DFT results

fluorinated h-La2O3(0001) with F, rearranged, at 5.0 adsorbed HF per nm², cell area 1.20 nm² | r2SCAN+rVV10 (remark: a rebuilt layer, which a real surface needn't reach; from a provisional projection) | bond-averaged ICOHP before surface treatment for the surviving backbonds to F and O of a surface La atom to which the treatment attaches 2 new F: -3.11 eV | ⟨ICOHP⟩ after modification (intact back bonds to F and O, surface La with 2 added F): -2.54 eV